At the SOGGA11 level, P substituting for Se in W2SSeTe2 (P3m1) (1 in 4) (remark: doubtful: it includes the strain energy of another functional's geometry) shows a substitution energy E_sub of 1.03 eV.
According to DFT-PBEsol, a Te_{Sb} center (site 3 of 4) in GaAl₄AsSb₄ (R3m, #160) (1 of 28 replaced) (remark: doubtful) has a substitution energy E_sub of -0.20 eV.
At the DFT-PBEsol level, a Co_{Ni} center (next to 8 Ni and 4 Ti) in Ti₃Ni₁₃ (P-6m2, #187) (1 of 39 replaced) shows a substitution energy E_sub of 0.35 eV.
According to BEEF-vdW, a Cd_{Zn} center in stannite-type Cu₂ZnSnS₄ (1 of 4 replaced) (remark: doubtful: it includes the strain energy of another functional's geometry) has a substitution energy E_sub of 0.44 eV.
At the DFT-HSE06 level, Y substituting for In in In2S3 (R-3c) (1 in 12) (remark: doubtful: it includes the strain energy of another functional's geometry) shows a substitution energy E_sub of -3.94 eV.
At the PET-OMat-S (machine-learned potential) level, a Si_{Ge} center in Zn₂GeO₄ (I4₁/amd, #141) (1 of 4 replaced) shows a substitution energy E_sub of -2.89 eV.
At the DFT-r2SCAN level, an In_{Mg} center in karrooite (MgTi₂O₅) (Cmcm, #63) (1 of 6 replaced) (remark: doubtful) shows a substitution energy E_sub of 3.89 eV.
At the DFT-PBEsol level, Ta substituting for Ag in AgAlO2 (Pna21) (1 in 8) shows a substitution energy E_sub of 0.06 eV.
According to r2SCAN+SOC, Bi substituting for Si in TiSi2 (P3212) (1 in 18) (remark: doubtful: it includes the strain energy of another functional's geometry) has a substitution energy E_sub of 2.24 eV.
According to DFT-PBEsol, a Se_{S} center (site 3 of 3) in CsAgTeS₃ (P2₁/c, #14) (1 of 12 replaced) has a substitution energy E_sub of 0.14 eV.
At the PET-OMat-S+D3(BJ) (machine-learned potential) level, Mg substituting for Al in AlSBr (C2/m) (1 in 12) shows a substitution energy E_sub of 0.24 eV.
According to DFT-PBEsol, a P_{Be} center in B3 BeSe (1 of 27 replaced) has a substitution energy E_sub of 4.79 eV.
According to SevenNet-l3i5 (machine-learned potential), a Sc_{Nb} center (8-fold site) in Nb₃Ru₄In (R-3m, #166) (1 of 12 replaced) has a substitution energy E_sub of -1.48 eV.
At the WC level, a Ge_{Ga} center (site 1 of 3) in GaAlAsSb (Cm, #8) (1 of 9 replaced) (remark: doubtful: it includes the strain energy of another functional's geometry) shows a substitution energy E_sub of 0.97 eV.
According to DFT-r2SCAN, Sn substituting for Mg (site 1 of 2) in Ba5SrMg4 (P4/mmm) (1 in 16) (remark: doubtful) has a substitution energy E_sub of -1.44 eV.
According to r2SCAN+D3(BJ)-ATM, S substituting for O (next to 1 Mg and 3 Mo) in MgMo2O5 (Cmcm) (1 in 30) (remark: doubtful: the cells may differ in a second way, such as a distortion that only some of them made, so their differences needn't come from the stated change) has a substitution energy E_sub of 2.01 eV.